Calculated properties

[binary-encounter-Bethe (BEB) theory on Hartree-Fock orbitals with an ωB97M-V threshold] gaseous InMe2(NEt2), name: (diethylamido)dimethylindium (remark: not checked against measurements): total electron-impact ionization cross section at 50 eV = 22.0 Å², total electron-impact ionization cross section at 70 eV = 23.4 Å², total electron-impact ionization cross section at 100 eV = 22.8 Å², total electron-impact ionization cross section at 200 eV = 18.3 Å², total electron-impact ionization cross section at 500 eV = 10.9 Å², total electron-impact ionization cross section at 1000 eV = 6.63 Å²
[transition-state theory with Eckart tunneling on PW6B95-D3(BJ)//ωB97X-D3(BJ)] gas-phase reaction H2O + Si(OCH3)(OSiH3)3 → Si(OH)(OSiH3)3 + CH3OH, second reactant: a molecular model of a methoxy group; surface modeled: silica (remark: not checked against measurements): log10 of the rate constant in cm³ molecule⁻¹ s⁻¹ (100 °C, high-pressure limit) = -54.4, log10 of the rate constant in cm³ molecule⁻¹ s⁻¹ (200 °C, high-pressure limit) = -46.0, log10 of the rate constant in cm³ molecule⁻¹ s⁻¹ (300 °C, high-pressure limit) = -40.4, log10 of the rate constant in cm³ molecule⁻¹ s⁻¹ (400 °C, high-pressure limit) = -36.4
[ωB97X-D3(BJ)] gas-phase abstraction Ir(acac)(CO)2 + Cl → Ir(CH3C(O)CHC(CH2)O)(CO)2 + HCl, acac: acetylacetonate: Hirshfeld charge on the Ir in the first product = 0.09 e, Cl-H distance (new bond in the second product) = 1.28 Å, Cl-H Mayer bond order (new bond in the second product) = 0.99, Hirshfeld charge on the Cl in the second product = -0.13 e
[ωB97M-V//ωB97X-D3(BJ)] the gas-phase dissociation TaH2F⁻ → TaH2 + F⁻ (remark: not checked against measurements; a ground state's spin is unsure): dissociation energy at 0 K = 4.20 eV
[HSE06 hybrid DFT] near-interfacial V_O in an amorphous HfO2/InGaZnO4 bilayer, both layers amorphous, 1.4 Å into the amorphous InGaZnO4 from interface 1, at a site bonded to 1 Ga + 2 Zn (remark: one site in one model; one charge is only metastable; the glass itself may hold the carrier; includes a wider rearrangement of the stack; the carrier is trapped on other atoms nearby; not converged with the cell's size; a lower structure may be missing; this method missed its lab check): transition level above valence band of amorphous HfO2 (+2/0) = 2.67 eV, transition level below conduction band of amorphous HfO2 (+2/0) = 2.89 eV
[optB86b-vdW on r2SCAN geometries] NiSi in Pnma, Li solute, rich limits set by the pure elements or spontaneous vacancies, ignoring other compounds (remark: the same calculation in r2SCAN missed its lab check): equilibrium activation energy of diffusion by Si vacancies, from its most stable site (Ni-rich) = 2.02 eV, equilibrium activation energy of diffusion by Si vacancies, from its most stable site (Si-rich) = 3.00 eV
[RPBE//rev-vdW-DF2] scission of chemisorbed RuCl2(CO)2 into adsorbed RuCl(CO)2 and adsorbed Cl on CsCl-type RuSi(110) with Ru/Si termination (remark: the saddle has no imaginary mode on a rigid slab): activation barrier from the adsorbed reactant = 0.57 eV
[RPBE on r2SCAN geometries] an extra Ga atom in amorphous W2N, relaxed from the largest voids, mean over sites (remark: not checked against measurements; a learned potential made the glass; the glass settled further at some sites): solution energy (against bulk Ga) = 0.48 eV
[RPBE on rescaled rev-vdW-DF2 geometries] B placed in a single Ti vacancy 1.3 Å below the γ-TiAl(110) surface with Al termination, indices of the four-atom cell (remark: the same calculation in rev-vdW-DF2 missed its lab check on pure metals; metastable, as a structure with a displaced host atom lies lower): substitution energy (B taken from gaseous BH3 minus 3/2 H2, Ti returned to solid Ti) = 1.12 eV, segregation energy (from the like site 4.2 Å deep, negative if this site is favored) = 0.18 eV
[r2SCAN+rVV10] amorphous SiBCN with 8 at.% H (Si28B24N54C8H10 model), reaction B-N + H2O → B-OH + H-N of one molecule with one B-N bond, at one 1.45 Å bond picked for a low transition state, with the attacked B bonded to 3 N, and the leaving N to 1 H and 2 B at angles of 104° and 118° to the bond (remark: the glass is a bond-switching model; other bonds change too; this glass's gap and easiest reactions may be those of defects): zero-point correction to the energy of the molecule beside the bond before it reacts (relative to the free gas and the empty glass) = 0.15 eV
[HSE06 on r2SCAN geometries] a-InGaZnO (In:Ga:Zn = 4:1:1), O atom (bonded to 3 In and 1 Zn; 3.90 Å from the defect) at an O vacancy holding one H (charge +1; as H on metal; the missing O was bonded to 3 In and 1 Ga; nearest metals In at 2.2 Å, In at 2.2 Å, In at 2.3 Å, Ga at 2.4 Å and In at 3.1 Å) (remark: such values missed their lab check; a learned potential made the glass): quadrupole coupling C_Q of ¹⁷O = 1.56 MHz
[r2SCAN+rVV10] a free-standing (010) film of 6 cation layers cut from antipolar orthorhombic (Pbca) ZrO2, indexed on a 10.1 × 5.3 × 5.1 Å cell, at -3% biaxial strain, bare (remark: not checked against measurements): in-plane stress along the cell's 4.93 Å edge (of the equally strained bulk crystal, positive if tensile) = -11.51 GPa, in-plane stress perpendicular to the cell's 4.93 Å edge (of the equally strained bulk crystal, positive if tensile) = -10.67 GPa, in-plane shear stress magnitude along the cell's 4.93 Å edge (of the equally strained bulk crystal) = 0.01 GPa, surface stress along the cell's 4.93 Å edge (positive if tensile) = 1.13 N/m, surface stress perpendicular to the cell's 4.93 Å edge (positive if tensile) = 0.63 N/m, magnitude of the shear surface stress along the cell's 4.93 Å edge = 0.04 N/m
[LAK on r2SCAN geometries] amorphous GaZnO_x (Ga/Zn = 5/1), Ga atom (neighbours O at 1.85, 1.87, 1.87 and 1.91 Å; H at 2.02 Å; nearest metal Ga at 3.07 Å; 2.02 Å from the defect) at interstitial H (charge 0; as H on metal; nearest metals Ga at 2.0 Å, Ga at 2.4 Å, Ga at 2.9 Å, Ga at 3.0 Å and Ga at 3.0 Å) (remark: a learned potential made the glass; this form is never the stable one in HSE06): net s spin on the atom (in its PAW sphere) = -0.003 electrons, net p spin on the atom (in its PAW sphere) = 0.004 electrons, net d spin on the atom (in its PAW sphere) = 0.016 electrons
[r2SCAN meta-GGA] a-InGaZnO (In:Ga:Zn = 2:1:2), O atom (bonded to 3 In and 1 Zn at 1.96 to 2.25 Å), defect-free, quenched sample 4 (remark: such values missed their lab check; a learned potential made the glass): quadrupole coupling C_Q of ¹⁷O = -1.74 MHz, field-gradient asymmetry η = 0.70
[PBEsol + Landauer transport] C40 NbSi2(0001)/C40 NbSi2(0001) interface with 6.7 × 10¹⁴ O atoms/cm², listed from the bottom up, close-packed rows parallel (remark: the same calculation in r2SCAN missed its lab check on sharp joins of pure metals; an idealized interface): specific resistance = 6.84 fΩ m², mean electron reflection probability = 70.9 %, Landauer conductance per area = 0.1037 ×10¹⁵ S/m²
[a mean-field microkinetic model on r2SCAN+rVV10//rev-vdW-DF2 (worse than guessing on published processes)] thermal ALD of Mo on Mo(321) from Mo((CH3)3CN)2(N(CH3)2)2, then O3, doses: 10 Pa for 2 s then 100 Pa for 10 s, with 5 s purges (remark: this model missed its lab check; every site acts as a step edge in the model; the model has no sink for the precursor's carbon, so any that stays limits growth; saturation is unsure, as dense layers rebuild the surface; no growth of Mo, with solid MoO2 favoured; that may be false, as this functional puts deposition too far uphill): net Mo growth per cycle (100 °C) = 0.00 atoms/nm², net Mo growth per cycle (300 °C) = 0.00 atoms/nm²
[optB88-vdW//r2SCAN+rVV10] Ru (0001), bare, reaction Ru(tmm)(CO)3 → C7H5O3Ru* + H* (by C-H scission; Ru(tmm)(CO)3 = tricarbonyl(trimethylenemethane)ruthenium) at a full inhibitor layer of N,N-dimethylaniline (bound by PhNMe2 → C8H10N* + ½ H2; 1.9 per nm²), 1.57 nm² cell (remark: not checked against measurements; the inhibitors move aside, over an unknown barrier): transition-state energy (relative to the separated reactants) = 1.21 eV, activation barrier (from the adsorbed state) = 1.89 eV, shift of the transition-state energy by the inhibitor (inhibited less uninhibited surface, each at its best site) = 3.93 eV, reaction energy (from the separated reactants to the adsorbed products) = 0.86 eV
[ωB97M-V//ωB97X-D3(BJ)] reaction SiHFClBr(g) + e⁻ → SiHFCl⁺(g) + Br⁻(g) + e⁻ (remark: not checked against measurements): thermochemical threshold energy at 0 K = 8.78 eV
[RPBE//r2SCAN+rVV10] fluorinated bixbyite In2O3(111) with 3.4 F/nm², reaction InI* + F* + SiI4(g) → InI2* + SiFI3(g) at a top In atom (originally bonded to 3 O and 3 F), 1.78 nm² cell (remark: not checked against measurements; a state may be metastable): reaction energy of the ligand's uptake = -0.56 eV
[rev-vdW-DF2//r2SCAN+rVV10] W (110), bare, reaction HfCl4 → HfCl3* + Cl* at a full inhibitor layer of 1-hexyne (bound by BuCCH → C6H9* + ½ H2; 5.4 per nm²), 1.48 nm² cell (remark: not checked against measurements; other bonds change too; the inhibitors move aside, over an unknown barrier): reaction energy (from the separated reactants to the adsorbed products) = 1.32 eV
[B2GP-PLYP-D3(BJ)//ωB97X-D3(BJ)] reaction CF2Cl2(g) + e⁻ → CFCl2⁺(g) + F⁻(g) + e⁻ (remark: not checked against measurements): thermochemical threshold energy at 0 K = 9.60 eV
[r2SCAN on r2SCAN+rVV10 geometries] bare (111)-oriented copper surface, C atom (in C2H6N; bonded to 3 H and N; one of 2 alike) of the adsorbed product of the step SiMe3(NMe2) → SiMe3* + NMe2*, coverage 1.14 per nm² (remark: the product may have lower forms): Bader charge of C (ground state) = 0.33 e, Bader charge of C (with the core hole, counting its charge) = -0.76 e, adsorbate's gain of Bader electrons with the core hole (which overstates the charge transfer) = 0.55
[PBEsol + Boltzmann transport with a constant mean free path] ScRuP in P-62m, r2SCAN structure (remark: not checked against measurements): transverse orbital magnetoresistance Δρ/ρ (averaged over three axes, with field times mean free path at 100 T nm) = 0.48 %, transverse orbital magnetoresistance Δρ/ρ (averaged over three axes, with field times mean free path at 1000 T nm) = 29 %, longitudinal orbital magnetoresistance Δρ/ρ (averaged over three axes, with field times mean free path at 100 T nm) = 0.30 %, longitudinal orbital magnetoresistance Δρ/ρ (averaged over three axes, with field times mean free path at 1000 T nm) = 16 %
[RPBE] interstitial O at the Σ9 (221)[1-10] symmetric tilt grain boundary in CsCl-type NiAl, one solute atom per 0.74 nm² (remark: not checked against measurements; the cut leaves faces that lie above the crystal's plain ones): Rice-Wang change in the work of separation per solute atom (negative if embrittling) (solute at its most stable site on either fracture surface) = -1.00 eV